1. YMn₀.₅V₀.₅O₃ in Pnma, no. 62, random substitutional alloy: r2SCAN+U mean V–O NN distance 2.01 Å, mean Mn–O NN distance 2.04 Å
2. In0.633Ga0.367N in P63mc, random alloy: DFT-r2SCAN mean In–N NN distance 2.15 Å, mean Ga–N NN distance 1.98 Å
3. Mg₀.₂₅Cd₀.₇₅SiAs₂ in I4̄2d, no. 122, random substitutional alloy: DFT-r2SCAN mean Cd–As NN distance 2.65 Å, mean Mg–As NN distance 2.61 Å
4. Co₀.₇₆₇Ni₀.₂₃₃Al in Pm3̄m, no. 221, random substitutional alloy: DFT-r2SCAN mean Ni–Al NN distance 2.48 Å, mean Co–Al NN distance 2.46 Å
5. Mg₀.₃₇₅Zn₀.₆₂₅V₂O₄ in I4₁/a, no. 88, random substitutional alloy: r2SCAN+U mean Zn–O NN distance 1.97 Å, mean Mg–O NN distance 1.97 Å
6. HfC₀.₂₆₇N₀.₇₃₃ in Fm3̄m, no. 225, random substitutional alloy: DFT-r2SCAN mean Hf–N NN distance 2.28 Å, mean Hf–C NN distance 2.26 Å
7. Ge₀.₅V₀.₅O₂ in P4₂/mnm, no. 136, random substitutional alloy: r2SCAN+U mean V–O NN distance 1.92 Å, mean Ge–O NN distance 1.89 Å
8. LuTa₀.₇₅Nb₀.₂₅O₄ in C2/c, no. 15, random substitutional alloy: DFT-r2SCAN mean Nb–O NN distance 1.89 Å, mean Ta–O NN distance 1.90 Å
9. S₀.₁₃₃Te₀.₈₆₇ in P3₁21, no. 152, random substitutional alloy: r2SCAN+rVV10 mean nearest-neighbour Te–Te distance 2.84 Å, mean Te–S NN distance 2.50 Å, mean nearest-neighbour S–S distance 2.05 Å
10. W₀.₆₄₁Mo₀.₃₅₉S₂ in R3m, no. 160, random substitutional alloy: r2SCAN+rVV10 mean Mo–S NN distance 2.41 Å, mean W–S NN distance 2.40 Å
11. LuDyO₃ in Ia3̄, no. 206, random substitutional alloy: DFT-r2SCAN mean Lu–O NN distance 2.24 Å, mean Dy–O NN distance 2.27 Å
12. Y₃Ru₀.₂₅Rh₀.₇₅ in Pnma, no. 62, random substitutional alloy: DFT-r2SCAN mean Y–Ru NN distance 2.85 Å, mean Y–Rh NN distance 2.85 Å
13. CaAu₁.₅Cu₀.₅Si₂ in I4/mmm, no. 139, random substitutional alloy: DFT-r2SCAN mean Cu–Si NN distance 2.46 Å, mean Au–Si NN distance 2.54 Å
14. Ca₀.₃₇₅Y₀.₆₂₅TiO₃ in Pnma, no. 62, random substitutional alloy: r2SCAN+U mean Y–O NN distance 2.43 Å, mean Ca–O NN distance 2.50 Å
15. Al₀.₂₅₄Ni₀.₇₄₆ in Fm3̄m, no. 225, random substitutional alloy: DFT-r2SCAN mean nearest-neighbour Ni–Ni distance 2.50 Å, mean Ni–Al NN distance 2.49 Å, mean nearest-neighbour Al–Al distance 2.68 Å
16. SrInYO4 in Pnma, random alloy: DFT-r2SCAN mean In–O NN distance 2.22 Å, mean Y–O NN distance 2.28 Å
17. Ni₀.₅Fe₁.₅MnAl in I4/mmm, no. 139, random substitutional alloy: DFT-r2SCAN mean Ni–Al NN distance 2.51 Å
18. RhAl0.733In0.267 in Pm-3m, random alloy: DFT-r2SCAN mean Rh–Al NN distance 2.62 Å, mean Rh–In NN distance 2.69 Å
19. AuAl1.476In0.524 in Fm-3m, random alloy: DFT-r2SCAN mean Au–Al NN distance 2.64 Å, mean Au–In NN distance 2.76 Å
20. LaRh₀.₂₅Sc₀.₇₅O₃ in Pnma, no. 62, random substitutional alloy: DFT-r2SCAN mean Sc–O NN distance 2.10 Å, mean Rh–O NN distance 2.07 Å
21. Mg₀.₃₅₇Cd₀.₆₄₃SiAs₂ in I4̄2d, no. 122, random substitutional alloy: DFT-r2SCAN mean Cd–As NN distance 2.65 Å, mean Mg–As NN distance 2.61 Å
22. Ti₀.₅V₀.₅O₂ in Pnma, no. 62, random substitutional alloy: r2SCAN+U mean V–O NN distance 1.94 Å, mean Ti–O NN distance 1.97 Å
23. Mg₀.₅Sc₀.₅S in Fm3̄m, no. 225, random substitutional alloy: DFT-r2SCAN mean Sc–S NN distance 2.63 Å, mean Mg–S NN distance 2.59 Å
24. Ta₀.₇₅W₀.₂₅S₂ in R3m, no. 160, random substitutional alloy: r2SCAN+rVV10 mean W–S NN distance 2.43 Å, mean Ta–S NN distance 2.46 Å
25. ZnFe₁.₅V₀.₅O₄ in Fd3̄m, no. 227, random substitutional alloy: r2SCAN+U mean V–O NN distance 2.02 Å, mean Fe–O NN distance 2.03 Å
26. Mn₀.₅Ni₀.₅TiO₃ in R3̄, no. 148, random substitutional alloy: r2SCAN+U mean Ni–O NN distance 2.10 Å, mean Mn–O NN distance 2.17 Å
27. Mo₀.₅Nb₀.₅ in Im3̄m, no. 229, random substitutional alloy: DFT-r2SCAN mean nearest-neighbour Nb–Nb distance 2.82 Å, mean Nb–Mo NN distance 2.79 Å, mean nearest-neighbour Mo–Mo distance 2.76 Å
28. Zr₃Si₀.₅As₀.₅ in P4₂/n, no. 86, random substitutional alloy: DFT-r2SCAN mean Zr–Si NN distance 2.82 Å, mean Zr–As NN distance 2.84 Å
29. V₀.₂₇₈Nb₀.₇₂₂Si₂ in P6₂22, no. 180, random substitutional alloy: DFT-r2SCAN mean Nb–Si NN distance 2.69 Å, mean V–Si NN distance 2.63 Å
30. Ni0.25Mg0.75Ta2O6 in P42/mnm, random alloy: r2SCAN+U mean Ni–O NN distance 2.09 Å, mean Mg–O NN distance 2.09 Å
31. Sr₀.₅₁₄Pb₀.₄₈₆Te in Fm3̄m, no. 225, random substitutional alloy: r2SCAN+rVV10 mean Pb–Te NN distance 3.28 Å, mean Sr–Te NN distance 3.31 Å
32. YMn₀.₂₅V₀.₇₅O₃ in Pnma, no. 62, random substitutional alloy: r2SCAN+U mean V–O NN distance 2.01 Å, mean Mn–O NN distance 2.08 Å